Calculated properties

HSE06 + SOC run on KPO₃NH₃ (P2₁/c, #14), holes (remark: The holes are so heavy that they may hop rather than move in bands, which the calculation assumes) finished: S (600 K, doping 1e+18 cm⁻³) = 836 μV/K, S (600 K, doping 1e+19 cm⁻³) = 638 μV/K, S (600 K, doping 1e+20 cm⁻³) = 439 μV/K, S (600 K, doping 1e+21 cm⁻³) = 238 μV/K
HSE06 + SOC run on SnLi₈O₆ (R3̄, #148), CB electrons finished: S (600 K, doping 1e+18 cm⁻³) = -519 μV/K, S (600 K, doping 1e+19 cm⁻³) = -322 μV/K, S (600 K, doping 1e+20 cm⁻³) = -143 μV/K
HSE06 + SOC run on B2 CaO, holes finished: S (600 K, doping 1e+18 cm⁻³) = 696 μV/K, S (600 K, doping 1e+19 cm⁻³) = 498 μV/K, S (600 K, doping 1e+20 cm⁻³) = 303 μV/K, S (600 K, doping 1e+21 cm⁻³) = 134 μV/K
r²SCAN + SOC run on Ag3WO3F3 (R3), holes finished: S (600 K, doping 1e+18 cm⁻³) = 785 μV/K, S (600 K, doping 1e+19 cm⁻³) = 586 μV/K, S (600 K, doping 1e+20 cm⁻³) = 388 μV/K, S (600 K, doping 1e+21 cm⁻³) = 191 μV/K
HSE06 + SOC run on BeCdTe₂ (Pmn2₁, #31), holes finished: S (600 K, doping 1e+18 cm⁻³) = 522 μV/K, S (600 K, doping 1e+19 cm⁻³) = 329 μV/K, S (600 K, doping 1e+20 cm⁻³) = 162 μV/K, S (600 K, doping 1e+21 cm⁻³) = 46 μV/K
r²SCAN + SOC run on Ag₂SrBaP₂ (P3̄m1, #164), holes (remark: The undoped crystal's own electrons and holes change the coefficient by 10 μV/K or more up to 10¹⁹ per cm³ at 600 K and up to 10¹⁹ at 900 K, and the second set's often at heavier doping and lower temperature too. Those values hang on the gap, and on giving electrons and holes the same relaxation time. r2SCAN usually makes a gap too narrow. HSE06 gives these bands a gap of 0.72 eV) finished: S (600 K, doping 1e+18 cm⁻³) = 250 μV/K, S (600 K, doping 1e+19 cm⁻³) = 272 μV/K, S (600 K, doping 1e+20 cm⁻³) = 116 μV/K
HSE06 + SOC run on Be₃ZnSe₄ (P4̄3m, #215), CB electrons finished: S (600 K, doping 1e+18 cm⁻³) = -576 μV/K, S (600 K, doping 1e+19 cm⁻³) = -378 μV/K, S (600 K, doping 1e+20 cm⁻³) = -189 μV/K, S (600 K, doping 1e+21 cm⁻³) = -58 μV/K
HSE06 + SOC run on VBiBaO₅ (P1̄, #2), CB electrons finished: S (600 K, doping 1e+18 cm⁻³) = -730 μV/K, S (600 K, doping 1e+19 cm⁻³) = -532 μV/K, S (600 K, doping 1e+20 cm⁻³) = -334 μV/K, S (600 K, doping 1e+21 cm⁻³) = -140 μV/K
r²SCAN + SOC run on Li2AuTl (F-43m), holes (remark: The undoped crystal's own electrons and holes change the coefficient by 10 μV/K or more up to 10²¹ per cm³ at 300 K, up to 10²¹ at 600 K and up to 10²¹ at 900 K, and the second set's often at heavier doping and lower temperature too. Those values, of which some even have their sign reversed, hang on the overlap, and on giving electrons and holes the same relaxation time. r2SCAN can close a real gap. HSE06 gives these bands no gap) finished: S (600 K, doping 1e+18 cm⁻³) = -1 μV/K, S (600 K, doping 1e+19 cm⁻³) = -1 μV/K, S (600 K, doping 1e+20 cm⁻³) = -1 μV/K, S (600 K, doping 1e+21 cm⁻³) = -1 μV/K
r²SCAN + SOC run on MoMg₃O₆ (R3̄, #148), CB electrons finished: S (600 K, doping 1e+18 cm⁻³) = -822 μV/K, S (600 K, doping 1e+19 cm⁻³) = -624 μV/K, S (600 K, doping 1e+20 cm⁻³) = -426 μV/K, S (600 K, doping 1e+21 cm⁻³) = -229 μV/K
r²SCAN + SOC run on Si(CN2)2 (Pn-3m), holes finished: S (600 K, doping 1e+18 cm⁻³) = 775 μV/K, S (600 K, doping 1e+19 cm⁻³) = 577 μV/K, S (600 K, doping 1e+20 cm⁻³) = 378 μV/K, S (600 K, doping 1e+21 cm⁻³) = 179 μV/K
r²SCAN + SOC run on Sr₆Se₅S (C2/m, #12), CB electrons finished: S (600 K, doping 1e+18 cm⁻³) = -581 μV/K, S (600 K, doping 1e+19 cm⁻³) = -384 μV/K, S (600 K, doping 1e+20 cm⁻³) = -195 μV/K, S (600 K, doping 1e+21 cm⁻³) = -55 μV/K
HSE06 + SOC run on Zn2AlO2N (Cmc21), electrons finished: S (600 K, doping 1e+18 cm⁻³) = -425 μV/K, S (600 K, doping 1e+19 cm⁻³) = -233 μV/K, S (600 K, doping 1e+20 cm⁻³) = -81 μV/K
r²SCAN + SOC run on Sn₂GeF₈ (C2/m, #12), CB electrons finished: S (600 K, doping 1e+18 cm⁻³) = -721 μV/K, S (600 K, doping 1e+19 cm⁻³) = -523 μV/K, S (600 K, doping 1e+20 cm⁻³) = -327 μV/K, S (600 K, doping 1e+21 cm⁻³) = -142 μV/K
r²SCAN + SOC run on Ba5Sb2OSe (P4/mmm), electrons (remark: The undoped crystal's own electrons and holes change the coefficient by 10 μV/K or more up to 10¹⁸ per cm³ at 900 K, and the second set's often at heavier doping and lower temperature too. Those values hang on the gap, and on giving electrons and holes the same relaxation time. r2SCAN usually makes a gap too narrow. HSE06 gives these bands a gap of 0.94 eV) finished: S (600 K, doping 1e+18 cm⁻³) = -447 μV/K, S (600 K, doping 1e+19 cm⁻³) = -255 μV/K, S (600 K, doping 1e+20 cm⁻³) = -107 μV/K, S (600 K, doping 1e+21 cm⁻³) = -79 μV/K
r²SCAN + SOC run on orthorhombic Ni₂BaP₄, CB electrons (remark: The undoped crystal's own electrons and holes change the coefficient by 10 μV/K or more up to 10²¹ per cm³ at 300 K, up to 10²¹ at 600 K and up to 10²¹ at 900 K, and the second set's often at heavier doping and lower temperature too. Those values, of which some even have their sign reversed, hang on the overlap, and on giving electrons and holes the same relaxation time. r2SCAN can close a real gap. HSE06 gives these bands no gap) finished: S (600 K, doping 1e+18 cm⁻³) = 12 μV/K, S (600 K, doping 1e+19 cm⁻³) = 12 μV/K, S (600 K, doping 1e+20 cm⁻³) = 12 μV/K, S (600 K, doping 1e+21 cm⁻³) = 10 μV/K
HSE06 + SOC run on ThNI (P4/nmm), electrons finished: S (600 K, doping 1e+18 cm⁻³) = -568 μV/K, S (600 K, doping 1e+19 cm⁻³) = -371 μV/K, S (600 K, doping 1e+20 cm⁻³) = -186 μV/K, S (600 K, doping 1e+21 cm⁻³) = -99 μV/K
HSE06 + SOC run on ordered Hf₀.₅Zr₀.₅O₂ (P1̄, #2), CB electrons finished: S (600 K, doping 1e+18 cm⁻³) = -676 μV/K, S (600 K, doping 1e+19 cm⁻³) = -478 μV/K, S (600 K, doping 1e+20 cm⁻³) = -284 μV/K, S (600 K, doping 1e+21 cm⁻³) = -116 μV/K
HSE06 + SOC run on InZn₂SbO₆ (R3, #146), CB electrons finished: S (600 K, doping 1e+18 cm⁻³) = -403 μV/K, S (600 K, doping 1e+19 cm⁻³) = -212 μV/K, S (600 K, doping 1e+20 cm⁻³) = -70 μV/K
HSE06 + SOC run on RhKRb₂F₆ (Fm3̄m, #225), CB electrons finished: S (600 K, doping 1e+18 cm⁻³) = -786 μV/K, S (600 K, doping 1e+19 cm⁻³) = -588 μV/K, S (600 K, doping 1e+20 cm⁻³) = -389 μV/K, S (600 K, doping 1e+21 cm⁻³) = -192 μV/K
r²SCAN + SOC run on BrCl (Cmcm, #63), CB electrons finished: S (600 K, doping 1e+18 cm⁻³) = -798 μV/K, S (600 K, doping 1e+19 cm⁻³) = -600 μV/K, S (600 K, doping 1e+20 cm⁻³) = -403 μV/K, S (600 K, doping 1e+21 cm⁻³) = -218 μV/K
r²SCAN + SOC run on HfGeO4 (I41/amd), holes finished: S (600 K, doping 1e+18 cm⁻³) = 812 μV/K, S (600 K, doping 1e+19 cm⁻³) = 613 μV/K, S (600 K, doping 1e+20 cm⁻³) = 416 μV/K, S (600 K, doping 1e+21 cm⁻³) = 226 μV/K
r²SCAN + SOC run on rhombohedral CsGeBr3 (R3m), holes finished: S (600 K, doping 1e+18 cm⁻³) = 337 μV/K, S (600 K, doping 1e+19 cm⁻³) = 158 μV/K, S (600 K, doping 1e+20 cm⁻³) = 56 μV/K
HSE06 + SOC run on Ba2MgBi2 (Ibam), electrons finished: S (600 K, doping 1e+18 cm⁻³) = -448 μV/K, S (600 K, doping 1e+19 cm⁻³) = -360 μV/K, S (600 K, doping 1e+20 cm⁻³) = -195 μV/K, S (600 K, doping 1e+21 cm⁻³) = -81 μV/K